Simulation summary

Crystal	Space group	Method	Computed smallest vertical QP gap minus fundamental QP gap (G₀W₀ without e–h interaction) [eV]
CaSi2B2O8	Pnma	G0W0 from r²SCAN	0.00
Ba2OsH6	Fm-3m	G0W0 from r²SCAN	0.27
aluminium selenite	P63/m	G0W0 from r²SCAN	0.02
SnGeO3	R-3	G0W0 from r²SCAN	0.90